Calculated properties

Calculations on perovskite-type SrHfO3 in which tin replaces 6 of the hafnium atoms in 8 formula units (one special quasirandom structure, stress-free) with DFT (LDA) (remark: not checked against measurements) yield an energy relative to 0.25 perovskite SrHfO3 + 0.75 perovskite SrSnO3 of -27.2 meV per formula unit.
Calculations on the etch step (*O)SiF3 + FNO(g) → *ONO + SiF4(g) (FNO breaking the last Si-O back bond; once the site has reacted with 2 HF) on α-cristobalite SiO2(101) surface with 4.9 single silanols/nm² (cell area 1.63 nm²) with RPBE//r2SCAN+rVV10 (remark: not checked against measurements) yield an adsorption energy before reaction (negative if bound) of -0.07 eV, a reaction energy (from the separated reactants to the separated products) of -0.21 eV, a reaction energy (from the separated reactants to the adsorbed products, before desorption) of 0.12 eV and a desorption energy of the gaseous product of -0.33 eV.
With hybrid DFT (HSE06), we obtain for an O vacancy near the interface of amorphous SiO2 on β-Ga2O3(-201) (5.8 Å into the amorphous SiO2 from interface 2, at a site bonded to 2 Si) (remark: one site in one model; shallow levels aren't counted) a stable charge with the Fermi level at the VBM of β-Ga2O3 of 2 e and a stable charge with the Fermi level at the CBM of β-Ga2O3 of 0.00 e.
Calculations on the Mg_Al–Si_Al center in theta-aluminium oxide (charge +1, spin 1/2, on the Al site with 4 O at a mean 1.77 Å and the Al site with 6 O at a mean 1.93 Å, about C1 symmetry, nucleus: O with 3 Al at 1.76 to 1.89 Å, 2.96 Å from the atom with the most spin) with hybrid DFT (HSE06) (remark: HSE06, which gave the structure, may spread the hole too far) yield a principal ¹⁷O hyperfine value (smallest in size) of 0.70 MHz, a principal ¹⁷O hyperfine value (middle in size) of 0.78 MHz, a principal ¹⁷O hyperfine value (largest in size) of -17.6 MHz and a core-polarization part of the isotropic ¹⁷O hyperfine coupling of 4.87 MHz.
Calculations on a K_Si center in TiSi2 (titanium disilicide) (space group Fddd) (chemical-potential range limited by precipitation of the pure elements or by vacancies forming spontaneously, without other compounds as competing phases) with PBEsol on r2SCAN geometries (remark: not checked against measurements) yield a solution energy (Ti-rich, K from bulk K) of 4.69 eV and a solution energy (Si-rich, K from bulk K) of 5.69 eV.
Calculations on polar Pca2₁ Hf0.5Zr0.5O2 with cation-site fractions of 9.38% Sc and 9.38% P (zero stress, one Hf13Zr13Sc3P3O64 special quasirandom structure (SQS)) with r2SCAN+rVV10 yield a mean static permittivity (at fixed strain) of 23.6, a static permittivity along the long axis a (at fixed strain) of 19.5, a static permittivity along b (at fixed strain) of 25.4 and a static permittivity along the polar axis c (at fixed strain) of 25.9.
Calculations on a 3-layer stack of α-In2Se3-type Ga2Se3 (fourfold side up) in AcBbA BaCcB CbAaC stacking (stacking listed bottom to top, anions in uppercase) with rev-vdW-DF2 (remark: not checked against measurements) yield a lattice constant (fixed at the lone layer's) of 3.808 Å.
With PBE0-D3(BJ)//ωB97X-D3(BJ), we obtain for the gas-phase dissociative ionization e⁻ + Sc(tBu)Cl2 → Sc(tBu)Cl⁺ + Cl + 2 e⁻ (remark: not checked against measurements) a thermochemical threshold energy at 0 K of 11.03 eV.
Calculations on phosphorus interstitial in amorphous Ti37Al27C36 (starting positions at the largest voids, after relaxation, mean over sites) with RPBE on r2SCAN geometries (remark: not checked against measurements; a learned potential made the glass; an estimate, as the glass settled further at some sites) yield a solution energy (against bulk P) of -0.37 eV.
Calculations on an intact Si–O bond near the interface between SiO2 and Si(001) (0.7 Å into the amorphous SiO2 from interface 1, total charge 0, reaction: among the atoms of Si-O + HF, a step that breaks F-H and forms Si-F and O-H) with RPBE (remark: one path at one site in one model; a more direct path may be much lower; not checked against measurements) yield an energy of the transition state relative to the neutral site alone and HF in the gas of 1.45 eV.
Calculations on Ba on Hf's site next to C on O's site in monoclinic HfO2 (space group P21/c) (charge +1, spin 1/2, on the O site with 3 Hf at a mean 2.08 Å, about C1 symmetry, nucleus: O with 1 C at 1.42 Å and 3 Hf at 2.21 to 2.35 Å, 1.42 Å from the atom with the most spin) with r2SCAN on HSE06 geometries (remark: this charge is never the stable one) yield a quadrupole coupling eQVzz/h of ¹⁷O of -7.52 MHz and a net spin on the atom (in its Voronoi cell) of 0.085 electrons.
With LAK on r2SCAN geometries, we obtain for an O atom (bonded to 4 In; 3.17 Å from the defect) at an O vacancy with one H 4.0 Å away (charge -1; as H on metal; the missing O was bonded to 4 In; the metals nearest to the vacant site are In at 1.7 Å, In at 1.9 Å, In at 2.0 Å, Zn at 3.7 Å and Ga at 3.8 Å) in amorphous indium gallium zinc oxide with an atomic ratio of In:Ga:Zn = 4:1:1 (remark: such values missed their lab check; a learned potential made the glass; metals trap two of the electrons, and in HSE06 such forms are almost never as stable as charge +1) a quadrupole coupling C_Q of ¹⁷O of -2.09 MHz.